Calculated properties

| Formula | Symmetry | Case | Theory | Remark | Result |
|---|---|---|---|---|---|
| neutral Ar atom interacting with a neutral Te atom in vacuum | - | state: lowest found, energy reference: free atoms | scalar-relativistic LDA | not checked against measurements | pair interaction energy at an interatomic distance of 3.25 Å -0.054 eV; pair interaction energy at an interatomic distance of 3.5 Å -0.065 eV |
| wurtzite aluminum nitride | P6_3mc, #186 | silicon atom occupying a nitrogen lattice site, μ_tot(q = +4) = 1 μB, μ_tot(q = +3) = 2 μB | DD-r²SCAN | it has rearranged away from the named sites; one charge is never the lowest (negative U); an unsure charge correction; one vibration describes it poorly; such values missed their lab check | electron–phonon coupling strength (Huang–Rhys factor) in charge state +4, from the geometry of charge state +3 27; effective mode energy in charge state +4, one-dimensional +4/+3 configuration coordinate 44 meV; electron–phonon coupling strength (Huang–Rhys factor) in charge state +3, from the geometry of charge state +4 55; effective mode energy in charge state +3, one-dimensional +4/+3 configuration coordinate 35 meV; luminescence band width at 0 K for capture of an electron by the defect with charge +4 0.47 eV |
| bare RuAl(110) | - | Cl atom (bonded to Al and 2 Ru of the surface) of reacted HfCl4 (split into Cl3Hf (on Al and Ru) and Cl (on Al and Ru)), coverage 1.00 per nm² | RPBE ΔSCF on r²SCAN+rVV10 geometries | its lab check passed, but had no case like this; other products may be lower | Cl 2p3/2 binding energy (referenced to the Fermi level, calibrated to one measured line) 198.89 eV |
| an isolated pair of neutral Ru and Sn atoms | - | lowest electronic state found, relative to the separate atoms | scalar-relativistic LDA | not checked against measurements | pair interaction energy at an interatomic distance of 0.8 Å 599.9 eV; pair interaction energy at an interatomic distance of 0.9 Å 372.1 eV; pair interaction energy at an interatomic distance of 1 Å 239.0 eV; pair interaction energy at an interatomic distance of 1.1 Å 155.0 eV; pair interaction energy at an interatomic distance of 1.2 Å 100.0 eV; pair interaction energy at an interatomic distance of 1.3 Å 63.85 eV |
| W substituting for Ti at the 180° domain wall on (100) in tetragonal PbTiO3 | - | a, b lattice-matched to SrTiO3, defect charge +2 e, position (0.5, 0.5, 0.5) in fractions of the non-polar parent unit cell, 1 defect/65 Å² of domain wall, wall constrained to stay flat while moving | HSE06 on r²SCAN+rVV10 geometries | not checked against measurements; may not be converged with the cell's length | pristine-wall migration barrier for the same area of wall 0.402 eV |
| the gas-phase protolysis AlH(CH3)2 + HI → Al(CH3)2I + H2 | - | - | ωB97X-D3(BJ) | - | first reactant's reacting Al–H bond length 1.59 angstrom; Mayer bond order in reactant 1 of the Al–H bond involved in the reaction 0.94; Al Hirshfeld charge (first reactant) 0.55 e; length of the reacting H–I bond in the second reactant 1.61 angstrom; H-I Mayer BO (reacting bond, reactant 2) 0.99 |
| bare Si0.5Ge0.5(100) in the p(2×2) buckled-dimer reconstruction | - | I atom (in H2ISi; bonded to Si, and to Si of the surface) of reacted SiH2I2 (split into H2ISi (on Ge and Si) and I (on Si)), adsorbed at a surface density of 0.82 × 10¹⁴ per cm² | r²SCAN+rVV10 | one random arrangement of the alloy; other products may be lower | bonded I–Si distance 2.56 angstrom; length of the I-Si bond to the substrate 2.77 angstrom; perpendicular height above the outermost heavy atom of the adsorbate-free substrate 1.7 angstrom |
| bare Pt(111) | - | one impact of a neutral 6.8 eV Xe atom, incident at 30° from the normal, on a line that passes 1.73 Å from Pt at the top and 1.21 Å from Pt at the top, slab at 0 K, depths below the host's highest atom, negative above it | r²SCAN molecular dynamics | one trajectory, not a mean | E_k(slab) after 1.3 fs 0.00 eV; E_k(slab) after 24 fs 0.00 eV; E_k(slab) after 44.4 fs 0.00 eV; E_k(slab) after 65 fs 0.00 eV; E_k(slab) after 86.6 fs 0.06 eV; E_k(slab) after 113.4 fs 1.13 eV |
| NH2- and H-covered (10-10) face of GaN (one NH2 on each topmost gallium, one H on each topmost nitrogen) | - | etch step *Ga + *NH2 + HF(g) → *Ga-F + NH3(g) (HF turning NH2 into NH3), in-plane cell area of 0.99 nm² | r²SCAN+rVV10 | not checked against measurements | E_ads = E(surface + reactant) − E(surface) − E(reactant) -0.66 eV; reaction energy from separated reactants to separated products -0.94 eV; adsorbed product complex energy with respect to the isolated reactants -1.37 eV; energy required to desorb the volatile reaction product 0.43 eV |
| adsorbate-free Cu(111) | - | C atom (bonded to 4 C) of intact adsorbed tBuCOOH, adsorbed at a surface density of 1.14 × 10¹⁴ per cm² | r²SCAN ΔSCF on r²SCAN+rVV10 geometries | not checked against measurements; the hole is probably overscreened in this small cell; a charge-transfer final state, so the main line may lie higher | core-level C 1s binding-energy shift (relative to C bonded to 4 C in gaseous tBuCOOH, after adding the adsorbate-free surface's work function) -0.45 eV; final-state (screening) part of the C 1s shift (relative to C bonded to 4 C in gaseous tBuCOOH, after adding the adsorbate-free surface's work function) -1.49 eV |
| gas-phase dissociative electron attachment e⁻ + GaMe(SMe) → Ga(SMe)⁻ + CH3 | - | - | B2GP-PLYP-D3(BJ)//ωB97X-D3(BJ) | not checked against measurements | thermochemical threshold at 0 K 0.88 eV |
| gaseous Ta(NtBu)F2 | - | name: (tert-butylimido)difluorotantalum | r²SCAN-D4//ωB97X-D3(BJ) | not checked against measurements | IE_v 8.41 eV; adiabatic ionisation potential (AIP) 7.79 eV; vertical electron affinity (VEA) 1.20 eV; EA (adiabatic) 1.24 eV; negative-ion vertical detachment energy 1.31 eV |
| amorphous SiO2 surface bearing 4.1 Si-CH3 groups per square nanometer | - | etch step (*O)2Si(CH3)2 + H2O(g) → (*O)Si(CH3)2(OH) + *OH (H2O breaking the Si-O back bond), reacting Si: initial d(Si-O) = 1.64, 1.65 Å, d(Si-C) = 1.84, 1.85 Å, 1.64 Å bond broken, 1.45 nm² supercell | RPBE//r²SCAN+rVV10 | not checked against measurements; one patch of a glass that a learned potential made; one site of one small amorphous model | E_ads = E(surface + reactant) − E(surface) − E(reactant) -0.01 eV; ΔE_r for the best of the sites examined (separated reactants to product) -1.18 eV |
| BH3 adsorbed on amorphous HfO2 with 6.7 OH per nm² | - | coverage 0.84 per nm², intact | HSE06-D3//r²SCAN+rVV10 | not checked against measurements; one small patch, and a learned potential made the glass; counts from the monomer, though the vapour can be largely dimers | adsorption energy, defined as E(adsorbate/surface) − E(surface) − E(free adsorbate) -2.02 eV |
| dissociative electron attachment to gas-phase GeH2I yielding GeH2⁻ + I | - | - | ωB97M-V//ωB97X-D3(BJ) | not checked against measurements | thermochemical threshold at 0 K 0.68 eV |
| transition state of the gas-phase ligand exchange Ir(MeCp)(cod) + Al(CH3)3 → Ir(CH3)(cod) + Al(MeCp)(CH3)2 | - | singlet path; cod: 1,5-cyclooctadiene | ωB97X-D3(BJ) | - | imaginary frequency ν‡ (absolute value) 61 cm-1; r_Ir–Al (extra reactant–reactant bond) 2.37 angstrom; Mayer bond order for the additional inter-reactant Ir-Al bond 0.65; sum of Hirshfeld atomic charges Σq over the fragment from reactant 1 0.08 e |
| non-crystalline InGaZnO4 | - | In atom (neighbours O at 2.02, 2.02, 2.10 and 2.21 Å; H at 2.12 Å; nearest metal Zn at 2.93 Å; 2.12 Å from the defect) at an O vacancy holding two H (charge +1; as two H on metals; the missing O was bonded to 2 In, 1 Ga and 1 Zn; nearest metals In at 2.1 Å, Zn at 2.2 Å, Ga at 2.3 Å, In at 2.7 Å and Zn at 3.1 Å) | r2SCAN | a learned potential made the glass; the structure isn't a minimum in HSE06; this form is never the stable one in HSE06 | s contribution to the local spin moment in the PAW sphere -0.005 electrons; p-orbital spin population in the atom's PAW sphere -0.002 electrons; d-orbital spin population in the atom's PAW sphere 0.006 electrons |
| gas-phase reaction e + HfCl2 → HfCl + Cl⁺ + 2e | - | - | ωB97M-V//ωB97X-D3(BJ) | not checked against measurements | thermochemical threshold at 0 K 18.25 eV |
| gas-phase reaction MoOF4 + Si(NH2)4 → Mo(OSi(NH2)3)(NH2)F4 | - | second reactant: a molecular model of an amino group; surface modeled: silicon nitride | ωB97M-V//ωB97X-D3(BJ) (ωB97X-V for some structures) | not checked against measurements; part of the path wasn't followed, so the barrier may be higher | 298 K activation enthalpy for the singlet channel measured from the separated-reactant asymptote 67.0 kJ mol⁻¹ |
| the aqueous half-reaction [SnF(H2O)5]³⁺ + 2 e⁻ ⇌ [SnF(H2O)3]⁺ + 2 H2O | - | - | PBE0-D3(BJ)/SMD//B3LYP-D4 with 12 explicit outer waters | the method's mean absolute error on like measurements is 0.19 V | standard-state reduction potential referenced to SHE 0.40 V |
| c-silicon | - | pair made of interstitial chromium and a substitutional carbon impurity, charge 0, Cs symmetry, local vibrational mode: the highest of 2 found about its light atoms | HSE06 at r²SCAN's lattice | further local modes may be missing | harmonic frequency calculated in the 64-atom host supercell with one k-point 735 cm-1 |
| clean β-Ga2O3(010) surface | - | reaction Ga(CH3COO)2* + CH3COOH(g) → Ga(CH3COO)3* + H* (on O) at a top Ga atom (originally bonded to 3 O), cell area 1.37 nm² | RPBE//r²SCAN+rVV10 | not checked against measurements; a state may be metastable; the surface is metastable, as it has a lower form | energy of reaction for ligand uptake -1.21 eV |
| a free-standing (011) film of 8 cation layers cut from polar orthorhombic (Pca21) ZrO2 | - | polar axis c, with 2 × (O replaced by 2 F) on each face per 38 Å² cell | r²SCAN+rVV10 | not checked against measurements; it may have no barrier to the lower form; only metastable | vacuum level step across the film (positive-polarization side minus negative-polarization side) -1.45 eV |
| amorphous In-Ga-Zn oxide (In:Ga:Zn = 5:1:3) | - | Zn atom (bonded to 4 O; to 5 O without the defect; 3.71 Å from the defect) at interstitial H (charge -1; as H on metal; nearest metals In at 1.8 Å, Zn at 1.9 Å, In at 2.3 Å, Ga at 2.5 Å and Zn at 3.4 Å) | HSE06 on r²SCAN geometries | such values missed their lab check; a learned potential made the glass; usually not the lowest form at this charge | ⁶⁷Zn quadrupole coupling C_Q (eQV_zz/h) -28.4 MHz |
| amorphous In-Zn oxide (In:Zn = 1:5) | - | Zn atom (bonded to 4 O; 3.45 Å from the defect) at interstitial H (charge -1; as H on metal; nearest metals Zn at 1.6 Å, Zn at 1.9 Å, Zn at 2.4 Å, Zn at 2.4 Å and Zn at 2.9 Å) | r2SCAN | such values missed their lab check; a learned potential made the glass; usually not the lowest form at this charge; the sign means little, as η is near 1 | ⁶⁷Zn quadrupole coupling C_Q (eQV_zz/h) 9.6 MHz; electric-field-gradient (EFG) asymmetry η 0.95 |
| aqueous cleavage of the Ge-Si bond of Ge(OSiH3)2(SiH3)-SiH3 (a cluster model of SiGe under its native oxide) by HF | - | 3 extra explicit H2O, [etchant] = 1 M, direct, adduct-free alternative to the lowest pathway found | ωB97M-V/C-PCM//B3LYP-D4 | this method missed its lab check; ωB97M-V's barriers for Ge and SiGe are far above those from measured etch rates | Gibbs free energy barrier at 25 °C (largest rise from the reactants or any preceding minimum) 168.6 kJ mol⁻¹ |
| surface reaction SiHCl3(a) → SiHCl2(a) + Cl(a) on the Si termination of hexagonal MoSi2(10-11) | - | - | harmonic transition-state theory on rev-vdW-DF2 | this method missed its lab check on barriers; the saddle is mainly another motion than the bond's breaking; further bonds break past the saddle | log10 of the forward rate coefficient in s⁻¹ at 200 °C 8.5; log10 of the forward rate coefficient in s⁻¹ at 300 °C 9.1; log10 of the forward rate coefficient in s⁻¹ at 400 °C 9.5; log10(k_rev/s⁻¹) at 300 °C, per site at unit coverages 2.7; log10 of the reaction probability per gas-surface collision at 300 °C -3.6 |
| dissociation of gaseous Mn(CO)3 into Mn(CO)2 and CO | - | - | B2GP-PLYP-D3(BJ)//ωB97X-D3(BJ) | not checked against measurements; spin-contaminated | BDE at 0 K 0.71 eV |
| a-Si3N4 surface bearing 4.3 NH2 groups and 4.3 NH groups per nm² | - | HfCl4 adsorbed on a full inhibitor layer of butyltrihydroxysilane (bound by Si(nBu)(OH)3 + NH2* → SiC4H11O3* + NH3; 3.4 per nm²), less one molecule per cell,, lateral cell area 1.16 nm², under 10 Pa of gas | transition-state theory on optB88-vdW//r²SCAN+rVV10 | not checked against measurements; one patch of a glass that a learned potential made; the reference layer relaxed to a lower form; the slab has a lower form; with estimated vibrations | log10 θ_mol,eq (fractional, non-reactive) at 250 °C 0.0 |
| a-InZnO (In:Zn = 1:1) | - | Zn atom (bonded to 4 O; 3.30 Å from the defect) at an O vacancy (charge +2; the missing O was bonded to 3 In; nearest metals In at 1.9 Å, In at 2.1 Å, In at 2.6 Å, Zn at 2.9 Å and Zn at 3.3 Å) | HSE06 on r²SCAN geometries | such values missed their lab check; a learned potential made the glass; the sign means little, as η is near 1 | ⁶⁷Zn quadrupole coupling C_Q (eQV_zz/h) 15.7 MHz |
| reaction Al(MeCp)I2* → Al(MeCp)I* + I* on Al/Sc-terminated Al3Sc(111) | - | - | r²SCAN+rVV10//rev-vdW-DF2 | the same calculation in rev-vdW-DF2 missed its lab check | activation energy (E_a) relative to the adsorbed reactant state 0.09 eV; E_a,app (from the gas-phase reactant) -2.31 eV |
| zeta-Fe2N-type divanadium carbide | - | structure optimized with r2SCAN, axes chosen so that b > c > a | r²SCAN + Boltzmann transport with a constant mean free path | this method missed its lab check | apparent carrier concentration from the magnitude of the mean Hall coefficient at 295 K 1.22 ×10²² cm⁻³; Hall mobility at 295 K normalized to a 1 nm mean free path 2.61 cm²/(V s) |